DFT results

[Ni(C₂H₄O₇P₂)(H₂O)₄]²⁻(aq), octahedral, triplet, ligand bound by 2 phosphoryl O, protonated at alcohol O; ligand, in any protonation state: 1-hydroxyethane-1,1-diphosphonate by B3LYP-D4/C-PCM with 12 explicit outer waters -> ⟨r(Ni–O_phosphoryl)⟩ 2.056 Å, average nickel–water bond length 2.123 Å, number of solute–outer water hydrogen bonds with the solute as donor 5, number of solute–outer water hydrogen bonds with the solute as acceptor 11
[Ni(H₂P₂O₇)(H₂O)₅] species in an aqueous medium, octahedral, triplet, ligand bound by 1 phosphoryl O, protonated at phosphoryl O ×2; ligand, in any protonation state: pyrophosphate by B3LYP-D4/C-PCM with 12 explicit outer waters -> ⟨r(Ni–O_phosphoryl)⟩ 2.080 Å, average nickel–water bond length 2.105 Å, number of solute–outer water hydrogen bonds with the solute as donor 8, number of solute–outer water hydrogen bonds with the solute as acceptor 9